Simulation summary

With finite-field PBEsol, we obtain for those unreacted O-H bonds that were held in place (1 per cell) around the step O-H* + (O)2Hf(NEtMe)2* → (O)3Hf(NEtMe)* + HNEtMe (earlier: Hf(NEtMe)4 binds at O-H and loses NEtMe as HNEtMe, then the grafted group loses NEtMe as HNEtMe to another O-H) on amorphous SiO2 surface with 4.1 OH groups per nm² (1.5 nm² supercell) (remark: not checked against measurements; one small patch, and a learned potential made the glass; the product may have lower forms; each bond is taken as a local mode) a total infrared stretching intensity after the reaction step, polarised perpendicular to the surface of 0.0 km/mol.

With finite-field PBEsol, we obtain for those unreacted O-H bonds that were held in place (13 per cell) around the step O-H* + (O)2HfCl2* → (O)3HfCl* + HCl (earlier: HfCl4 binds at O-H and loses Cl as HCl, then the grafted group loses Cl as HCl to another O-H) on OH-terminated α-Al2O3(0001) with 15.3 bridging OH nm⁻² (1.4 nm² supercell) (remark: not checked against measurements; the product may have lower forms; each bond is taken as a local mode) a total infrared stretching intensity after the reaction step, polarised perpendicular to the surface of 94 km/mol.

Calculations on those unreacted N-H bonds that were held in place (17 per cell) around the step N-HfCl3* + N2H4 → N-HfCl2(NHNH2)* + HCl (earlier: HfCl4 binds at N-H and loses Cl as HCl) on β-Si3N4(0001) surface terminated with 6.0 NH2 and 6.0 NH per nm² (1.5 nm² supercell) with finite-field PBEsol (remark: not checked against measurements; the product may have lower forms; each bond is taken as a local mode) yield a total infrared stretching intensity after the reaction step, polarised perpendicular to the surface of 119 km/mol.

Calculations on those unreacted O-H bonds that were held in place (1 per cell) around the step O-H* + HfCl4 → O-HfCl3* + HCl on Si0.5Ge0.5(100), with OH on each dimer's Si and H on its Ge, on alternate sides of the row (1.2 nm² cell) with finite-field PBEsol (remark: not checked against measurements; one random arrangement of the alloy; the product may have lower forms; each bond is taken as a local mode) yield a total infrared stretching intensity after the reaction step, polarised perpendicular to the surface of 16 km/mol.

Calculations on those unreacted O-H bonds that were held in place (8 per cell) around the step O-H* + SiMe3(NMe2) → O-SiMe3* + HNMe2 on hydroxylated MgO(111), with 13.1 bridging OH per nm² (0.9 nm² supercell) with finite-field PBEsol (remark: not checked against measurements; each bond is taken as a local mode) yield a total IR int. of their str. modes (before step, out-of-plane E-field) of 18 km/mol.